- Ta2VC3 in Immm, (001) surface, 4.6 Å film: DFT (PBEsol) average nearest-neighbour interatomic distance 2.119 Å, vertical distance between the film's topmost and bottommost nuclei 3.020 Å, min. internuclear distance 2.082 Å
- MoP in P-6m2, (11-20) surface, 4.8 Å film: DFT (PBEsol) average nearest-neighbour interatomic distance 2.394 Å, vertical distance between the film's topmost and bottommost nuclei 3.672 Å, min. internuclear distance 2.333 Å
- AlB3N4, sheet: DFT (PBEsol) average nearest-neighbour interatomic distance 1.497 Å, height difference Δz between the highest and lowest atoms 0.000 Å, length of lattice vector a 5.346 Å, average distance d_avg from B to the 3 nearest atoms 1.491 Å, average distance d_avg from Al to the 3 nearest atoms 1.710 Å
- Sn5Ge5H4, 2D sheet, with Cl for the outermost H: DFT (PBE) average nearest-neighbour interatomic distance 2.439 Å, height difference Δz between the highest and lowest atoms 13.04 Å, distance from a substituent to the closest unsubstituted atom of the slab 2.179 Å
- rutile MnF2(001) surface, 6.6 Å film: DFT (PBEsol) (remark: not the ground state) average nearest-neighbour interatomic distance 1.989 Å, vertical distance between the film's topmost and bottommost nuclei 4.892 Å, min. internuclear distance 1.925 Å
- ZrHf2C3(10-10) surface in P-3m1, 11.3 Å film: DFT (PBEsol) average nearest-neighbour interatomic distance 2.207 Å, vertical distance between the film's topmost and bottommost nuclei 10.00 Å, min. internuclear distance 2.118 Å
- NiMo(110) surface in P4/mmm, 5.5 Å film: DFT (PBEsol) average nearest-neighbour interatomic distance 2.529 Å, vertical distance between the film's topmost and bottommost nuclei 3.606 Å, min. internuclear distance 2.498 Å
- TiO2 in P3121: DFT (PBEsol) (remark: doubtful) average nearest-neighbour interatomic distance 1.808 Å
- In2AsSb(010) surface in Cm, 11.4 Å film: DFT (PBEsol) average nearest-neighbour interatomic distance 2.787 Å, vertical distance between the film's topmost and bottommost nuclei 9.520 Å, min. internuclear distance 2.637 Å
- half-Heusler NiLuSb(110) surface, 6.6 Å film: DFT (PBEsol) average nearest-neighbour interatomic distance 2.603 Å, vertical distance between the film's topmost and bottommost nuclei 4.622 Å, min. internuclear distance 2.547 Å
- CaLiN(010) surface in Pnma, 3.6 Å film: r2SCAN meta-GGA average nearest-neighbour interatomic distance 2.029 Å, vertical distance between the film's topmost and bottommost nuclei 2.071 Å, min. internuclear distance 1.900 Å
- ZnCdSSe(11-20) surface in P3m1, 4.1 Å film: DFT (PBE) average nearest-neighbour interatomic distance 2.362 Å, vertical distance between the film's topmost and bottommost nuclei 2.422 Å, min. internuclear distance 2.281 Å
- PtSiS(001) surface in P213, 11.7 Å film: DFT (PBE) average nearest-neighbour interatomic distance 2.268 Å, vertical distance between the film's topmost and bottommost nuclei 10.13 Å, min. internuclear distance 2.221 Å
- CaBaF4(11-20) surface in R-3m, 8.4 Å film: DFT (PBE) average nearest-neighbour interatomic distance 2.376 Å, vertical distance between the film's topmost and bottommost nuclei 6.426 Å, min. internuclear distance 2.278 Å
- phenacite-type Ge3N4(0001) surface, 4.6 Å film: DFT (PBEsol) average nearest-neighbour interatomic distance 1.788 Å, vertical distance between the film's topmost and bottommost nuclei 3.837 Å, min. internuclear distance 1.731 Å
- SnMgNa2(10-10) surface in P63/mmc, 13.0 Å film: DFT (PBEsol) average nearest-neighbour interatomic distance 3.022 Å, vertical distance between the film's topmost and bottommost nuclei 11.95 Å, min. internuclear distance 2.835 Å